DFT results

1. F-terminated Si(100)-(2×1) (one F per dimer atom), one impact of a neutral 5 eV Cl atom, incident along the normal, on a line that passes 1.31 Å from Si 2.5 Å below the top and 0.63 Å from Si 3.9 Å below the top, slab at 0 K: r2SCAN (remark: not checked against measurements; one trajectory, not a mean) lasting energy change (of the relaxed slab holding the Cl and whatever left it, at rest, over the untouched slab and the free projectile) -2.08 eV
2. clean Cu(111), one impact of a neutral 50 eV Ar atom, incidence: normal, aim offset: 0.1 Å from the highest Cu, impact parameters: 0.10 Å (Cu, top) and 1.36 Å (Cu, 2.1 Å below top), slab: 0 K: r2SCAN (remark: not checked against measurements; a longer run might end differently; one trajectory, not a mean; too near zero to tell its sign) net impact-induced energy change after slab relaxation, counting departed species at rest and taking the unimpacted slab plus free projectile as zero 0.05 eV
3. bare monoclinic HfO2(-111), one impact of a neutral 50 eV Ar atom, incident along the normal, aimed at a point 0.1 Å from the middle of the widest gap between the top atoms, on a line that passes 0.30 Å from O 2.0 Å below the top and 1.78 Å from Hf 1.5 Å below the top, slab at 0 K: RPBE on r²SCAN geometries (remark: not checked against measurements; one trajectory, not a mean) lasting energy change (of the relaxed slab holding the Ar and whatever left it, at rest, over the untouched slab and the free projectile) 8.54 eV